DFT results

| Compound | Symmetry | System | Functional | Remark | Result |
|---|---|---|---|---|---|
| V₃Nb | P4/mmm | - | HSE06 hybrid DFT | - | calculated band gap 0.0 eV |
| Ta₂WZrC₄ | Cmmm | on the lattice of Ta2WTiC4 | r2SCAN meta-GGA | - | average nearest-neighbour interatomic distance 2.179 Å; ⟨dNN⟩ (Zr site, 6-fold coordination) 2.247 Å |
| VMnAl2 | F-43m | - | HSE06 hybrid DFT | - | heat of formation 0.1 eV atom⁻¹ |
| CV₂ | P3̄m1 | +3.6% shear strain between [0001] and [1-100] | PBEsol+DMFT | - | largest local d moment surviving at long times in the paramagnet 0.080 Bohr magnetons; largest instantaneous d-shell magnetic moment 1.770 Bohr magnetons; mass enhancement m*/m 1.200 |
| NbCoRuSi₂ | I4̄m2 | - | DFT (PBEsol) | - | calculated band gap 0.0 eV |
| TaTi₂Ru | P4/mmm | - | DFT (PBEsol) | - | room-temperature resistivity 23 μΩ·cm |
| Ta₃NbC₂N₂ | Pmm2 | - | r2SCAN meta-GGA | - | room-temperature resistivity 71 μΩ·cm |
| Cs₂K₂ZnAs₂ | R3̄m | - | SOGGA | - | K0 14 GPa |
| Sr2MnO3 | Immm | -0.5% uniaxial strain along [010] | rigid-ion Morse (force field) | doubtful: it relaxed to a cell whose proportions differ from the given one's by over 8%; without LO-TO splitting | maximum zone-center phonon frequency (no LO-TO splitting) 587 cm-1 |
| LiLuTe2 | P3m1 | - | DD-r²SCANH | - | calculated minimum direct band gap 3.320 eV |
| ZnZrF6 | R-3 | +1.6% uniaxial strain along [0001], other dimensions held | DFT (PBEsol) | - | average nearest-neighbour interatomic distance 2.013 Å; shortest center-to-vertex distance in the Zr coordination polyhedron 2.011 Å; largest Zr–ligand distance in the first coordination shell 2.011 Å |
| KSr2O6I | R-3 | - | SevenNet-l3i5+D3(BJ) (machine-learned potential) | - | average volume per atom 16 Å³ per atom |
| Sn₃SSe₂Te₃ | P3m1 | - | HSEsol+SOC | - | DOS within ~0.2 eV of EF 0.327 states/eV per atom |
| LiInCu₄ | F4̄3m | - | HSE06 hybrid DFT | - | calculated band gap 0.0 eV |
| In₃SbSe₂ | I4/mmm | +2.4% uniaxial strain along [110], other dimensions held | MACE-MPA-0 (machine-learned potential) | without LO-TO splitting | maximum zone-center phonon frequency (no LO-TO splitting) 127 cm-1 |
| Sn₂HfSiO₈ | C2/m | - | DFT (PBEsol) | - | εs 31 |